DFT results

SnPdU (space group P6/mmm) by HSE06 -> theoretical band gap E_g 0.00 eV [observed: SnPdU (GaGeLi type, P63mc): band gap = 0 eV (a metal, no gap)]